{"compound": "caesium tellurate", "space_group": "I4/mmm", "method": "LDA", "⟨ε∞⟩": 4.081, "static refractive index n(0) averaged over directions": 2.020, "optical birefringence (extraordinary minus ordinary)": -0.214}
{"compound": "β-gallium sesquiselenide", "space_group": "Cc", "system": "ε_biax = +1.6% in the (001) plane", "method": "HSE06", "calculated band-gap energy [eV]": 2.06, "lab value": "unstrained Ga2Se3 (β, Cc): band gap 1.96 eV (300 K, indirect, electroabsorption)"}
{"compound": "InS", "space_group": "I4/mmm", "method": "rev-vdW-DF2", "energy difference ΔE with respect to the Pnnm phase [meV per atom]": 18.89}
{"compound": "MgAg2SnS4", "space_group": "P-42m", "system": "-3% biaxial strain in the (001) plane, other dimensions held", "method": "DSH", "calculated band-gap energy [eV]": 2.30}
{"compound": "Sr2PdPtH8", "space_group": "C2/m", "method": "r2SCAN", "formation energy from the elements [eV per atom]": -0.54}
{"compound": "GaBPSb", "space_group": "I2_12_12_1", "method": "MACE-MPA-0 (machine-learned potential)", "elastic Debye temperature θD [K]": 313.6}
{"compound": "LiRhS2", "space_group": "P-3m1", "method": "r2SCAN", "reciprocal of the direction-averaged inverse hole effective mass [m_e]": 1.222}
{"compound": "AuPd4", "space_group": "I4/mmm", "method": "LDA", "remark": "doubtful: the cell is unstable against strain in DFT", "elastic stiffness coefficient c11 [GPa]": 211.8, "elastic stiffness coefficient c12 [GPa]": 236.3, "elastic stiffness coefficient c13 [GPa]": 206.8, "elastic stiffness coefficient c33 [GPa]": 258.9, "elastic stiffness coefficient c44 [GPa]": 94.63}
{"compound": "Ga3AlIn2P6", "space_group": "P1", "method": "PBEsol", "⟨ε∞⟩": 10.46, "static refractive index n(0) averaged over directions": 3.234}
{"compound": "TaGe2", "space_group": "P4/nmm", "method": "vdW-DF3-opt2", "density of states within about 0.2 eV of the Fermi energy [states/eV per atom]": 0.372, "energy difference ΔE with respect to the P6222 phase [meV per atom]": 77.18}
{"compound": "AlYSi2", "space_group": "P-3m1", "method": "LDA", "remark": "doubtful", "density of states within about 0.2 eV of the Fermi energy [states/eV per atom]": 0.294}
{"compound": "MgNbTi2", "space_group": "P4/mmm", "method": "PBEsol", "mean atomic volume [A^3/atom]": 18.0}
{"compound": "SrIr3B2", "space_group": "P6/mmm", "method": "MACE-MPA-0 (machine-learned potential)", "bulk modulus B0 [GPa]": 223}
{"compound": "CuCoHf2", "space_group": "Fm-3m", "method": "r2SCAN", "formation energy from the elements [eV per atom]": -0.18}
{"compound": "CuCdGaS3", "space_group": "Cm", "method": "PBEsol", "bulk modulus B0 [GPa]": 76}
{"compound": "Hf6ScInN2", "space_group": "Amm2", "method": "PET-OMAD-S (machine-learned potential)", "mean atomic volume [A^3/atom]": 17.7}
{"compound": "ScYLa2O6", "space_group": "P-6m2", "method": "MACE-MPA-0+D3(BJ) (machine-learned potential)", "polycrystalline shear modulus in the Voigt-Reuss-Hill approximation [GPa]": 33.73, "Young's modulus (Voigt–Reuss–Hill average) [GPa]": 91.58, "elastic stiffness coefficient c11 [GPa]": 150.7, "elastic stiffness coefficient c12 [GPa]": 104.5, "elastic stiffness coefficient c13 [GPa]": 46.37, "elastic stiffness coefficient c33 [GPa]": 277.4}
{"compound": "Ga5AlPN5", "space_group": "P3m1", "method": "LDA", "remark": "doubtful: it includes the strain energy of another functional's geometry", "formation energy from the elements [eV per atom]": -0.67}
{"compound": "SnGaPt4", "space_group": "P4/mmm", "method": "LAK", "mean atomic volume [A^3/atom]": 18.8}
{"compound": "Cs4Br2IClF4", "space_group": "Amm2", "method": "PBEsol+D3", "calculated band-gap energy [eV]": 2.37}
{"compound": "InV2", "space_group": "I4/mmm", "method": "N12", "mean atomic volume [A^3/atom]": 15.7}
{"compound": "zinc blende magnesium telluride", "system": "uniaxial strain ε = +2% along [001]", "method": "PET-MAD-S 1.6 (machine-learned potential)", "E(ε) − E(0) [meV per atom]": 1.004, "uniaxial stress (+ tensile, − compressive) [GPa]": 0.442}
{"compound": "AlB2-type HfB2", "space_group": "P6/mmm", "system": "-1.5% uniaxial strain along [11-20]", "method": "rev-vdW-DF2", "lowest ω_opt(Γ) (< 0 if imaginary) [cm⁻¹]": 434.1}
{"compound": "Ga5N3Sb2", "space_group": "R3m", "method": "HSE06", "formation energy from the elements [eV per atom]": -0.16}
{"compound": "HfFe4Si3", "space_group": "P4/mmm", "system": "-3% (001) biaxial strain, out-of-plane dimension fixed", "method": "SCAN", "remark": "doubtful: the average over energy may be far from the value at the Fermi level itself, and can even change the other way", "density of states within about 0.2 eV of the Fermi energy [states/eV per atom]": 0.212}
{"compound": "AlCu3", "space_group": "I4/mmm", "method": "HSE12", "mean atomic volume [A^3/atom]": 12.5}
{"compound": "Al2In2PAsSb2", "space_group": "Fmm2", "method": "PBEsol+D3(BJ)", "remark": "doubtful: it includes the strain energy of another functional's geometry", "ΔH_mix relative to In4PAsSb2 (I-42m) and Al4PAsSb2 (I-42m) [meV per atom]": 6.977}
{"compound": "AuRh2La2", "space_group": "P2/m", "method": "HISS", "density of states within about 0.4 eV of the Fermi energy [states/eV per atom]": 0.431}
{"compound": "CTe2", "space_group": "Ibam", "method": "r²SCAN+D3(BJ)", "mean atomic volume [A^3/atom]": 34.4}
{"compound": "ScTlSe2", "space_group": "P63/mmc", "system": "on the lattice of YTlSe2", "method": "r2SCAN", "mean nearest-neighbour distance [Å]": 2.960, "⟨d⟩ from the Sc site to its 6 NNs [Å]": 2.807}
{"compound": "BaAg3Ga", "space_group": "I4mm", "method": "PBEsol", "bulk modulus B0 [GPa]": 60}
{"compound": "Ga2STe2", "space_group": "Cc", "method": "r2SCAN", "calculated band-gap energy [eV]": 1.86}